hybrid DFT (HSE06) gives Cd<sub>2</sub>Sn<sub>2</sub>PAs<sub>3</sub> (C2) an orientationally averaged effective hole mass (harmonic average) of 0.087 mₑ.
r2SCAN+D3(BJ) gives Zr4S7Se (Cm) an orientationally averaged effective hole mass (harmonic average) of 0.770 mₑ.